PBEsol predicts that monoclinic LiAuCo2O4 (lithium gold cobalt oxide) [#12] has an Au-site bond length averaged over the 6 nearest neighbours of 2.562 angstrom. PBE gives cubic Cs2AuInBr6 (cesium gold indium bromide) [#225] (remark: doubtful) an Au-site bond length averaged over the 6 nearest neighbours of 2.818 angstrom. PBEsol predicts that monoclinic Au-In-Sn compound AuInSn [#8] has an Au-site bond length averaged over the 6 nearest neighbours of 2.795 angstrom.